Computed values

compound & system & functional & remark & share of the named motion in the band [%] \\
\hline
(101) surface of α-cristobalite SiO$_2$ with 4.9 Q³ silanols/nm² & band of the bend of OH bonded to Si (mixed with the Si-O stretch of OH bonded to Si; motion of the slab's own bonds; the 3rd highest in wavenumber of 3 such; one mode per cell) at the reacting site after the step Ta-O-H* + HfCl4 → Ta-O-HfCl3* + HCl (earlier: TaCl5 binds at O-H and loses Cl as HCl, then H2O replaces the grafted group's Cl with OH, releasing HCl (four times)), cell covering 1.6 square nanometres & r2SCAN+rVV10 & the product may have lower forms & 64 \\